Calculated properties

180° wall with an (010) wall plane in the polar o-phase (Pca2_1) of HfO2, with the tetragonal pattern kept and the polar layers shifted by half a cell
functional: HSE06 on r2SCAN+rVV10 geometries
remark: not checked against measurements
barrier for the whole wall to move one step (with oxygen staying in its cation tetrahedron): 33.6 mJ/m²